Simulation summary

- O on N's site with added H near the interface of Al2O3 on GaN(0001), 6.2 Å inside GaN from interface 2, Al₂O₃/GaN on the (000-1) N face: TASK (remark: one site in one model; shallow levels aren't counted; the passivant doesn't stay bonded at the defect) stable charge with the Fermi level at the VBM of GaN 2 e, stable charge with the Fermi level at the CBM of GaN 0.00 e
- near-interface interstitial O atom in the SiO₂-on-GaN(1-100) stack, within amorphous SiO₂, 0.5 Å off interface 1, attached to 2 Si in charge state q = 0, to 2 Si in charge state q = -2: DFT-r2SCAN (remark: one site in one model; shallow levels aren't counted; the defect moves or rebonds away from this site) stable charge with the Fermi level at the VBM of GaN 0.00 e, stable charge with the Fermi level at the CBM of GaN -2 e
- Ga-vacancy defect near the interface of a pseudomorphically strained Al₀.₅Ga₀.₅N epilayer on GaN(0001), 3.5 Å from interface 2 into the Al₀.₅Ga₀.₅N facing the N-polar (000-1) face of GaN, bonded to 4 N: DFT-HSE06 (remark: one site in one model; shallow levels aren't counted; the defect moves or rebonds away from this site) stable charge with the Fermi level at the VBM of GaN 3 e, stable charge with the Fermi level at the CBM of GaN -3 e
- gallium vacancy near the interface of HfO₂ with the (0001) surface of GaN, 0.9-Å depth in GaN relative to interface 1, (0001) (Ga-polar) GaN face adjoining HfO₂, bonded to 3 N plus 1 O atoms: TASK (remark: one site in one model; shallow levels aren't counted; the defect moves or rebonds away from this site; includes a wider rearrangement of the stack) stable charge with the Fermi level at the VBM of GaN 4 e, stable charge with the Fermi level at the CBM of GaN -3 e
- near-interfacial oxygen vacancy in the Al₂SiO₅/GaN(0001) system, interface 1: amorphous Al₂SiO₅ on the (0001) Ga-terminated face of GaN, site 0.8 Å into the Al₂SiO₅, bonded to 2 Al + 1 Ga: TASK (remark: one site in one model; shallow levels aren't counted; a lower structure may be missing) stable charge with the Fermi level at the VBM of GaN 2 e, stable charge with the Fermi level at the CBM of GaN 0.00 e
- a Si dangling bond (backed by three N) with added H near the interface of Si3N4 on GaN(1-100), 4.5 Å into the amorphous Si3N4 from interface 1: HISS (remark: one site in one model; shallow levels aren't counted; a lower structure may be missing) stable charge with the Fermi level at the VBM of GaN 2 e, stable charge with the Fermi level at the CBM of GaN 0.00 e